First-principles data

| Compound | Case | Theory | Remark | Result |
|---|---|---|---|---|
| La-substituted Pbca ZrO₂ (antipolar orthorhombic), La/(all cations) = 6.25%, compensating O vacancy site fraction = 1.56% | fully relaxed, single Zr₃₀La₂O₆₃ SQS | r²SCAN+rVV10 | not checked against measurements | calculated band gap (counting any defect levels) 3.93 eV |
| the 180° domain wall on (010) in polar orthorhombic (Pca21) Hf0.5Zr0.5O2 | with the tetragonal pattern reversed and the polar layers shifted by half a cell, cations ordered in planes that alternate along c, at +1% biaxial strain across the polar axis | r²SCAN+rVV10 | not checked against measurements | calculated band gap (of a single domain, on the supercell's k-mesh) 4.50 eV; calculated band gap (with the walls, on the supercell's k-mesh) 4.01 eV; valence band edge relative to a single domain's 0.34 eV; conduction band edge relative to a single domain's -0.15 eV |
| P21/c monoclinic phase of ZrO₂ with Y dopants at 18.8% of cation sites and charge-neutralizing O vacancies at 4.69% of sites | fully relaxed, single Zr₂₆Y₆O₆₁ SQS | r²SCAN+rVV10 | not checked against measurements | calculated band gap (counting any defect levels) 4.03 eV |
| superlattice of alternating rutile TiO₂ and ZrO₂ layers in the (100) orientation | alternating 3 and 1 cation planes, zero stress, space group P2 | DD-PBE0 on r²SCAN+rVV10 geometries | not checked against measurements | calculated band gap 3.46 eV |
| tetragonal (P42/nmc) HfO2 with Al on 12.5% of the cation sites and compensating vacancies on 3.12% of the O sites, with the dopants filling adjacent cation planes in turn, normal to the polar phase's a axis | unstrained Hf₂₈Al₄O₆₂ supercell | HSE06 | not checked against measurements; the tetragonal cell is distorted, and is tetragonal only on average | calculated band gap (counting any defect levels) 6.11 eV |
| monoclinic (P21/c) Hf0.5Zr0.5O2 with Ga on 12.5% of the cation sites and Ta on 12.5% of the cation sites | stress-free, one quasi-random Hf12Zr12Ga4Ta4O64 cell | r²SCAN+rVV10 | not checked against measurements | calculated band gap (counting any defect levels) 3.82 eV |
| calcium and tantalum co-doped GaN, hexagonal BN-like polymorph with planarity enforced, 8.33% and 4.17% of cation sites respectively | fully relaxed, single Ga₄₂Ca₄Ta₂N₄₈ SQS | HSE06 on r²SCAN+rVV10 geometries | this method missed its lab check | calculated band gap (counting any defect levels) 2.51 eV |
| non-polar orthorhombic (Pbcn) HfO2 with La on 3.12% of the cation sites and Nb on 3.12% of the cation sites | stress-free, one quasi-random Hf30LaNbO64 cell | HSE06 on r²SCAN+rVV10 geometries | not checked against measurements | calculated band gap (counting any defect levels) 5.12 eV |